With r2SCAN+rVV10, we obtain for the (105) surface of LiSc2O3 (space group Immm) a specific surface energy of 1.37 J m-2.